{"formula": "amorphous InGaZnO4 of low density (5.24 g/cm³)", "case": "O atom (bonded to 1 In, 1 Ga and 1 Zn at 1.85 to 2.12 Å), defect-free, quenched sample 5", "xc": "r²SCAN with semicore states", "remark": "such values missed their lab check; a learned potential made the glass", "quadrupole coupling C_Q of ¹⁷O [MHz]": 5.48}